compound; space group; case; theory; result
tetragonal Ta8Ag; I4/mmm; indium replacing silver, 1 of 5 replaced; N12; electronic DOS in a window of about ±0.4 eV centered on the Fermi energy 0.953 states/eV per atom
In3CuAl3Ge2; P-62m; -; r2SCAN+SOC; theoretical band-gap energy 0.00 eV